DFT results

| formula | case | theory | remark | energy relative to AbC AcB stacking in an applied field of -2 V/nm [meV per unit cell] | energy relative to AbC AcB stacking in an applied field of -1 V/nm [meV per unit cell] | energy relative to AbC AcB stacking in an applied field of -0.4 V/nm [meV per unit cell] | energy relative to AbC AcB stacking in an applied field of 0 V/nm [meV per unit cell] | energy relative to AbC AcB stacking in an applied field of 0.4 V/nm [meV per unit cell] | energy relative to AbC AcB stacking in an applied field of 1 V/nm [meV per unit cell] |
|---|---|---|---|---|---|---|---|---|---|
| antiparallel bilayer HfSe2 halfway between the AbC AcB and AbC BaC stackings | sites labeled bottom to top, uppercase for anions, external vertical electric field D/ε0, upward taken as positive, frozen geometry | rev-vdW-DF2 | not checked against measurements | 11.92 | 12.53 | 12.87 | 13.09 | 13.30 | 13.60 |